First-principles data

TaVMo, film, in (100) orientation,, about 8 Å thick (on the ordered crystal's own axes) by HSE06 hybrid DFT => DOS within ~0.2 eV of EF 0.584 states/eV per atom
PdAg4Sn (C2/m), (010) slab, 8.5 Å film by HSE06 hybrid DFT => DOS within ~0.2 eV of EF 0.244 states/eV per atom
MgZrRh (P4/nmm), (100) slab, 9.7 Å film by HSE06 hybrid DFT => DOS within ~0.2 eV of EF 0.435 states/eV per atom
Zr2Ti2C3 (C2/m) by r²SCAN+rVV10 => DOS within ~0.2 eV of EF 0.387 states/eV per atom
NbW (Cmmm), (010) slab, 9.1 Å film by WC => DOS within ~0.2 eV of EF 0.866 states/eV per atom
Ba5Ag (P4/mmm), (110) surface, 8.8 Å film by HISS => DOS within ~0.2 eV of EF 1.230 states/eV per atom
Sc3RuGa2Al3 (P-62m), (10-10) surface, 22.9 Å film by HSEsol => DOS within ~0.2 eV of EF 0.439 states/eV per atom
SrCaAuAl (Amm2), (110) slab, 9.4 Å film by r²SCAN+D3(BJ)+SOC => DOS within ~0.2 eV of EF 0.723 states/eV per atom